Calculated properties

At the the Bethe-Salpeter equation for an X-ray absorption spectrum (on r2SCAN's bands) level, Ho2O3 (Ia-3) shows a X-ray absorption cross section at the first maximum of the oxygen K edge from the Bethe–Salpeter equation of 1.78 Mb.
At the the Bethe-Salpeter equation for an X-ray absorption spectrum (on r2SCAN's bands) level, Sn2OF5 (C2/m) shows a X-ray absorption cross section at the first maximum of the oxygen K edge from the Bethe–Salpeter equation of 3.08 Mb.
According to the Bethe-Salpeter equation for an X-ray absorption spectrum (on r2SCAN's bands), ramsdellite TiO2 (Pnma) (remark: at one of O's 2 sites) has a X-ray absorption cross section at the first maximum of the oxygen K edge from the Bethe–Salpeter equation of 2.17 Mb.
At the the Bethe-Salpeter equation for an X-ray absorption spectrum (on r2SCAN's bands) level, Al2Cs2As2O7 (Imm2) (remark: at one of O's 3 sites) shows a X-ray absorption cross section at the first maximum of the oxygen K edge from the Bethe–Salpeter equation of 1.97 Mb.
At the the Bethe-Salpeter equation for an X-ray absorption spectrum (on r2SCAN's bands) level, Pb3P4O13 (P-1) shows a X-ray absorption cross section at the first maximum of the oxygen K edge from the Bethe–Salpeter equation of 1.54 Mb.
At the the Bethe-Salpeter equation for an X-ray absorption spectrum (on r2SCAN's bands) level, Ho3ONSe2 (C2/m) shows a X-ray absorption cross section at the first maximum of the oxygen K edge from the Bethe–Salpeter equation of 1.02 Mb.
According to the Bethe-Salpeter equation for an X-ray absorption spectrum (on r2SCAN's bands), zircon-type CeSiO4 has a X-ray absorption cross section at the first maximum of the oxygen K edge from the Bethe–Salpeter equation of 1.07 Mb.
At the the Bethe-Salpeter equation for an X-ray absorption spectrum (on r2SCAN's bands) level, Ba4CaCu2O9C (Pmm2) shows a X-ray absorption cross section at the first maximum of the oxygen K edge from the Bethe–Salpeter equation of 1.68 Mb.
According to the Bethe-Salpeter equation for an X-ray absorption spectrum (on r2SCAN's bands), LT-Mo2ZrO8 (remark: at one of O's 6 sites) has a X-ray absorption cross section at the first maximum of the oxygen K edge from the Bethe–Salpeter equation of 2.11 Mb.
According to the Bethe-Salpeter equation for an X-ray absorption spectrum (on r2SCAN's bands), BiDy3O4Cl4 (Amm2) (remark: at one of O's 3 sites) has a X-ray absorption cross section at the first maximum of the oxygen K edge from the Bethe–Salpeter equation of 1.24 Mb.
At the the Bethe-Salpeter equation for an X-ray absorption spectrum (on r2SCAN's bands) level, orthorhombic HfCaO3 (remark: at one of O's 2 sites) shows a X-ray absorption cross section at the first maximum of the oxygen K edge from the Bethe–Salpeter equation of 2.45 Mb.
At the the Bethe-Salpeter equation for an X-ray absorption spectrum (on r2SCAN's bands) level, Nb6Sr14O29 (P1) (element: O, site: O10) (remark: at one of O's 29 sites) shows a X-ray absorption cross section at the first maximum of the oxygen K edge from the Bethe–Salpeter equation of 1.12 Mb.
According to the Bethe-Salpeter equation for an X-ray absorption spectrum (on r2SCAN's bands), Hf2Ba3O7 (I4/mmm) (remark: at one of O's 3 sites) has a X-ray absorption cross section at the first maximum of the oxygen K edge from the Bethe–Salpeter equation of 2.00 Mb.
At the the Bethe-Salpeter equation for an X-ray absorption spectrum (on r2SCAN's bands) level, Ga4Ba3O9 (P-1) (element: O, site: O4) (remark: at one of O's 9 sites) shows a X-ray absorption cross section at the first maximum of the oxygen K edge from the Bethe–Salpeter equation of 2.14 Mb.
According to the Bethe-Salpeter equation for an X-ray absorption spectrum (on r2SCAN's bands), CePbBa2O6 (P21/c) (element: O) (remark: at one of O's 3 sites) has a X-ray absorption cross section at the first maximum of the oxygen K edge from the Bethe–Salpeter equation of 1.54 Mb.
At the the Bethe-Salpeter equation for an X-ray absorption spectrum (on r2SCAN's bands) level, BeZn2O3 (Cmc21) (remark: at one of O's 2 sites) shows a X-ray absorption cross section at the first maximum of the oxygen K edge from the Bethe–Salpeter equation of 1.85 Mb.